DFT results

Formula; Symmetry; Method; Remark; Mixing energy relative to CdS and CdSe in the F-43m structure [meV atom⁻¹]
ordered CdSe₀.₇₅S₀.₂₅; P-43m; PBE; -; 4.399
ordered CdSe₀.₂₅S₀.₇₅; P-43m; WC; doubtful: it includes the strain energy of another functional's geometry; 4.365